Calculated properties

C interstitial near the interface of SiO2 on both c-plane faces of 4H-SiC (model no. 3), 0.6 Å into the amorphous SiO2 from interface 2, the C face, (000-1), of 4H-SiC against SiO2, bonded to 1 C + 1 O at charge +2, bonded to 1 C + 1 H + 1 O + 1 Si at charge -2 by TASK (remark: one site in one model; a metastable level in HSE06; includes a wider rearrangement of the stack; the defect moves or rebonds away from this site; the same calculation in HSE06 missed its lab check) -> Et − Ev (-1/-2), 4H-SiC 2.93 eV